r²SCAN+rVV10 predicts that the reaction AsH3(g) → AsH2* + H* (dissociative adsorption; AsH2 goes to the Si atom and H to the Ge atom) at the two atoms of one dimer (bare Ge and bare Si) on bare germanium (001) wafer surface, 2×1 reconstructed (surface supercell of 2.56 nm²) has a new As-Si bond length in the product of 2.38 angstrom and a new H-Ge bond length in the product of 1.54 angstrom.
RPBE//rev-vdW-DF2 gives WO2F2 adsorbed on Si-terminated tetragonal WSi2(112) (remark: the same calculation in rev-vdW-DF2 missed its lab check on binding energies) a harmonic-oscillator adsorption free energy at 10 Pa, 200 °C of -0.38 eV, a harmonic-oscillator adsorption free energy at 10 Pa, 300 °C of -0.09 eV and a harmonic-oscillator adsorption free energy at 10 Pa, 400 °C of 0.19 eV.
RPBE on rev-vdW-DF2 geometries gives single Mo atom on free-standing monolayer 1H-TaS2 with one S of the top layer substituted by O (remark: the same calculation in r2SCAN+rVV10 missed its lab check) an E_b at the lowest-energy site, relative to the free atom (positive = bound) of 4.62 eV, an energy at the penetration transition state, referenced to the free atom of -1.82 eV, an energy at the global minimum site vs. adatom on the pristine sheet of -0.77 eV and an energy of the penetration transition state referenced to the adatom on the pristine sheet of 2.03 eV.
HSE06 on r²SCAN geometries gives an O atom (bonded to 1 In, 1 Ga and 2 Zn; to 1 Ga and 2 Zn without the defect; 3.88 Å from the defect) at interstitial H (charge -1; as H on metal; nearest metals Zn at 1.6 Å, In at 1.9 Å, In at 3.0 Å, Zn at 3.3 Å and Zn at 3.3 Å) in In-Ga-Zn oxide (amorphous, 2:2:1 metal atomic ratio) (remark: such values missed their lab check; a learned potential made the glass; usually not the lowest form at this charge; includes a lasting rearrangement of the glass) a ¹⁷O quadrupole coupling C_Q (eQV_zz/h) of -2.86 MHz.
r²SCAN on HSE06 geometries predicts that the (O_N–Va_Si) defect complex in disilicon dinitride oxide [Cmc21, orthorhombic] (charge -2, spin 1/2, about C1 symmetry, nucleus: O with 2 Si at 1.62 Å, part of the defect, 3.04 Å from the atom with the most spin) (remark: in a test radical the isotropic part was over 25% off the all-electron value) has an isotropic ¹⁷O hyperfine constant A_iso of 2.08 MHz and a ¹⁷O anisotropic HFCC A_aniso (A∥ = A_iso + 2A_aniso) of -0.20 MHz.
ωB97M-V//r²SCAN+rVV10 predicts that the reaction Zr* + 4 F* + 4 CH3OH(g) → Zr vacancy + Zr(OCH3)4(g) + 4 HF(g) at a top Zr atom (originally bonded to already come out onto the surface, 6.4 Å from its site, and has 6 F) on fluorinated m-ZrO2(-111) with 18.0 F/nm² (restructured surface, 1.33 nm² supercell) (remark: r2SCAN+rVV10 missed its lab check on which materials etch; the surface has many rebuilt forms, and lower ones may exist; the surface is metastable, as it has a lower form) has an energy change of the overall reaction per etched atom of 4.38 eV.
transition-state theory with Eckart tunneling on ωB97M-V//ωB97X-D3(BJ) predicts that the gas-phase reaction Ru(dmbd)(CO)2 + Si(OH)(NH2)3 → RuH(OSi(NH2)3)(dmbd)(CO)2 (second reactant: a molecular model of a silanol on nitride; surface modeled: silicon nitride; dmbd: 2,3-dimethylbutadiene) (remark: not checked against measurements; part of the path wasn't followed, so the barrier may be higher) has a log₁₀ of the second-order rate constant (cm³ molecule⁻¹ s⁻¹) in the infinite-pressure limit at 100 °C of -26.9, a log₁₀ of the second-order rate constant (cm³ molecule⁻¹ s⁻¹) in the infinite-pressure limit at 200 °C of -24.9, a log₁₀ of the second-order rate constant (cm³ molecule⁻¹ s⁻¹) in the infinite-pressure limit at 300 °C of -23.4 and a log₁₀ of the second-order rate constant (cm³ molecule⁻¹ s⁻¹) in the infinite-pressure limit at 400 °C of -22.4.
a collision-limit estimate on ωB97M-V//PBE0-D3(BJ) gives the gas-phase reaction BH2 → BH + H (remark: not checked against measurements) an upper bound on log10(k∞/s⁻¹) at 200 °C of -22.1, an upper bound on log10(k∞/s⁻¹) at 300 °C of -15.6 and an upper bound on log10(k∞/s⁻¹) at 400 °C of -10.9.
r²SCAN with HSE06 band edges predicts that the Mo_In defect in ordered In0.125Al0.875N [Cm, monoclinic] (ordered alloy) has a highest stable defect charge state of 3 e and a minimum stable charge state of -1 e.
DLPNO-CCSD(T)/CBS//B3LYP-D4 plus ωB97M-V/SMD solvation gives the reaction HF + Si(OH)2(NHSiH3)(CH2SiH3) → SiH3(NH2) + SiF(OH)2(CH2SiH3) in aqueous solution (1 M undissociated species in pure water, implicit solvent only) (remark: checked against only a few measurements; the continuum hydrates HF too weakly) a free-energy change ΔG from reactants to products at 25 °C of -75.4 kJ/mol.
r²SCAN+rVV10 predicts that a P4mm BaTiO3(001) ferroelectric capacitor with RuO2-terminated SrRuO3(001) top and bottom electrodes in short circuit (17 cation planes thick, ending in BaO, cubic perovskite SrRuO3 strained to fit the film, abrupt single-domain model, with La in place of all the outermost cations at its top interface, polarized away from the top interface, reached by spontaneous reversal from the opposite polarity, at the interface that the polarization points toward) (remark: not checked against measurements) has an areal density of Ba(film)–Ru(electrode) contacts of 25.4 per nm², a minimum distance between Ba in the film and Ru in the electrode of 3.41 angstrom, an average Ba–Ru contact length (Ba in the film, Ru in the electrode) of 3.41 angstrom, an areal density of Ba(film)–Sr(electrode) contacts of 6.4 per nm², a minimum distance between Ba in the film and Sr in the electrode of 3.90 angstrom and an average Ba–Sr contact length (Ba in the film, Sr in the electrode) of 3.90 angstrom.
PBEsol on r²SCAN+rVV10 geometries predicts that a free-standing rutile (P42/mnm) SnO2(110) slab with 4 cation layers (2 by 1 cell, each surface having taken up 2 HCl for every 43 Å²) (remark: not checked against measurements) has a specific surface energy (mean of both faces, relative to the crystal and free HCl at 0 K) of -0.3 J/m2, an energy above the bulk rutile polymorph (P42/mnm) plus free HCl at 0 K of -99.5 meV per cation and a ΔE per adsorbed HCl with respect to the clean film (negative when adsorption is favored) of -1.922 eV.